Calculated properties

* bare bixbyite In2O3(111), surface In atom (bonded to 4 O, and to Cl of the adsorbate; 0.8 Å below the adsorbate-free surface's top heavy atom) beside reacted TiCl4 (split into Cl3Ti (on In and O) and Cl (on In)), coverage 0.56 per nm²: r2SCAN ΔSCF on r2SCAN+rVV10 geometries (remark: its lab check passed, but had no case like this; its calibration, in a metal, may not carry over; other products may be lower) In 3d5/2 binding energy (referenced to the vacuum level of the adsorbate-free surface, calibrated to one measured line) 449.61 eV